compound & system & functional & average Ru–N bond length [Å] & average Ru–P bond length [Å] & average Ru–C bond length [Å] & shortest intermolecular d(N···H) [Å] & closest intermolecular H···H contact [Å] & shortest intermolecular d(C···H) [Å] \\
\hline
solid Ru(C10H18N2P)(C5Me5) (C10H18N2P has SMILES CC(C)(C)c1n[n-]c(C(C)(C)C)p1) & crystal of discrete molecules packed in C2/c, 4 f.u. in the primitive cell & rev-vdW-DF2 & 2.164 & 2.446 & 2.203 & 2.41 & 2.05 & 2.75 \\